DFT results

r2SCAN+rVV10 gives Ag2SiTe2Se (#36) a mean atoms-in-molecules (AIM) basin volume for Ag of 24.0 Å^3, a mean atoms-in-molecules (AIM) basin volume for Si of 14.2 Å^3, a mean atoms-in-molecules (AIM) basin volume for Te of 37.2 Å^3 and a mean atoms-in-molecules (AIM) basin volume for Se of 30.5 Å^3.